Calculated properties

With rev-vdW-DF2, we obtain for C₄F₄N₄S₃SeSn₄ (Pm) an excess enthalpy over a mechanical mixture of Pnma SnSCNF and Pnma SnSeCNF of 0.129 meV per atom.

With optPBE-vdW, we obtain for C₂F₂N₂SSeSn₂ (Pmn2₁) an excess enthalpy over a mechanical mixture of Pnma SnSCNF and Pnma SnSeCNF of 0.389 meV per atom.